Task: estimate the evGW0 result for WSc₆O₁₂ in R3̄.
Answer: calculated bandgap 5.3 eV